First-principles data

InBiS [C2/m], two-dimensional crystal, 1 layer by r2SCAN+D3(BJ)+SOC → conduction-band effective mass 0.25 m₀
SrPdP [P-6m2], neutral H in an interstitial position, 24-atom cell, from the pure elements by hybrid DFT (HSE06) (remark: doubtful: it includes the strain energy of another functional's geometry) → defect formation energy 0.04 eV
Cs2GeF2Cl4 [I4/mmm] by DFT (r2SCAN) (remark: doubtful) → harmonic mean of the directional hole effective masses 1.637 m₀
Rb2KAt3 [P-3m1], neutral At vacancy defect (next to 3 K and 3 Rb), 24-atom cell, from the pure elements by DFT (r2SCAN) → defect formation energy 3.82 eV
YCo2BGe, (100) surface slab, about 7 Å thick (on the ordered crystal's own axes), with Cu for the outermost Co by hybrid DFT (HSE06) → computed energy gap 0.00 eV
AlBiS2 [R-3m] by DFT-PBEsol → mean atomic volume 21.6 Å³ per atom
PtTe [R-3m], Ru atom occupying a Pt lattice site, 1 in 14 by DFT (r2SCAN) (remark: doubtful: it includes the strain energy of another functional's geometry) → substitutional energy 1.42 eV
MgLa2SnO6 [R-3], Ba atom occupying a La lattice site, 1 in 6 by DFT-PBEsol (remark: doubtful: the moment doesn't fit the electron count, so bands are partly filled on this k-mesh) → cell spin magnetic moment 0.793 μ_B, max. atomic spin moment m_s 0.110 μ_B
MnFe2Co3 [P4/mmm] by DFT-PBEsol → v_t (polycrystal) 3.707 km s⁻¹, Debye temperature Θ_D from the average sound velocity 550.1 K
K4Si2AsP3 [Cm] by PBEsol+D3(BJ) → harmonic mean of the directional hole effective masses 0.766 m₀, mixing energy relative to K2SiP2 and K2SiAs2 in the Ibam structure 1.052 meV atom⁻¹
CoAgCu4 (110) [P4mm], 7.3 Å film by DFT-PBEsol → net magnetization 0.28 μB per atom
LiC2HO2 [P-1], (010) surface, 14.1 Å film by DFT-PBEsol → EA 3.36 eV
CoFePtNi [P2/m] by DFT-PBEsol → DOS near E_F (about ±0.4 eV) 0.953 states/eV per atom, DOS spin polarization near E_F -55.29 %, max. atomic spin moment m_s 2.796 μ_B
ZrMn2P2 (100) [I4/mmm], 5.7 Å film by DFT-PBEsol → DOS near E_F (about ±0.2 eV) 1.112 states/eV per atom, DOS spin polarization near E_F -19.41 %, max. atomic spin moment m_s 1.999 μ_B
BaAu2Sn [P6_3/mmc] by DFT (r2SCAN) → unit-cell parameter a 4.781 Å, c lattice constant 11.27 Å
Ca3Ni4In4 (001) [I-43m], 11.5 Å film by hybrid DFT (HSE06) → electron work function 4.03 eV